Calculated properties

Formula & Space group & Theory & r2SCAN electronic dielectric constant \\
\hline
thallium magnesium selenide Tl2MgSe2 & P-4m2 & r²SCAN & 8.45 \\
RbNaPbO3 & C2/c & r²SCAN & 3.56 \\
lithium strontium gallium nitride LiSrGaN2 & P2/m & r²SCAN & 5.80 \\
thallium protactinium oxide TlPaO3 & Pm-3m & r²SCAN & 5.54 \\
sodium fluoborate & I-42m & r²SCAN & 1.76 \\
sodium magnesium arsenide NaMgAs & P4/nmm & r²SCAN & 6.69 \\
rubidium hafnium bromide Rb2HfBr6 & P-3m1 & r²SCAN & 3.35 \\
cesium mercury fluoride Cs2HgF4 & I4/mmm & r²SCAN & 2.56 \\
NaZnF3 & R3c & r²SCAN & 2.16 \\
LiAsP2O7 & P2_1 & r²SCAN & 2.73 \\
RbNbO3 & R3m & r²SCAN & 4.68 \\
Cs2SnICl3 & Cmc2_1 & r²SCAN & 3.58 \\